crystal & case & functional & remark & result \\
\hline
isolated neutral Lu–Pb atom pair & lowest electronic state found, spin-unrestricted & scalar-relativistic r2SCAN & - & N_α − N_β at R = 0.45 Å 1; N_α − N_β at R = 0.5 Å 3; N_α − N_β at R = 0.6 Å 3; N_α − N_β at R = 0.7 Å 1; N_α − N_β at R = 0.8 Å 1; N_α − N_β at R = 0.9 Å 1 \\
isolated neutral Tc–Re atom pair & lowest electronic state found, spin-unrestricted & scalar-relativistic PBE0 & unlike r2SCAN's & N_α − N_β at R = 0.6 Å 2 \\